Computed values

Within r2SCAN+rVV10, the band of the C-C stretch of CH3 bonded to C (mixed with the C-C stretch of CH2 bonded to C and Si; one mode per cell) at the reacting site after the step O-H* + Si(nPr)Cl3 → O-Si(nPr)Cl2* + HCl on amorphous SiO2 with 4.1 OH/nm² (in-plane cell area of 1.5 nm²) (remark: one small patch, and a learned potential made the glass; the product may have lower forms) is found to have a mean bond length ⟨r⟩ of the stretching bonds of 1.523 Å, an interatomic force constant along the bond axis, from the Cartesian Hessian of 18.4 eV/Å² and an assigned motion's contribution to the vibrational band of 67 %.